Compound & Space group & Case & Theory & Remark & Engineering shear strain at peak shear stress [%] \\
\hline
silicon carbide (SiC) & P63mc & wurtzite structure, in shear on (0001) along [2-1-10], other stresses relaxed & PBEsol & not checked against measurements & 31.5 \\
palladium monosilicide (PdSi) & Pnma & MnP-type structure, axes b < a < c, in shear on (010) along [100], other stresses relaxed & PBEsol & not checked against measurements & 19.1 \\